{"formula": "InGaZnO4 quenched into the amorphous state at 3 K ps⁻¹", "case": "Ga atom (bonded to 4 O at 1.82 to 1.88 Å) (the higher in coupling of 2 such), defect-free quenched configuration #8", "xc": "r2SCAN with semicore states", "remark": "such values missed their lab check; a learned potential made the glass", "quadrupole coupling C_Q of ⁷¹Ga [MHz]": 18.8}